Ba4O3 [R-3m], Sr_Ba defect (3-fold site), on 1 of 16 sublattice sites by r2SCAN => density of states within about 0.4 eV of the Fermi energy 0.376 states/eV per atom
A15 Nb3Ir by optB86b-vdW => density of states within about 0.4 eV of the Fermi energy 0.785 states/eV per atom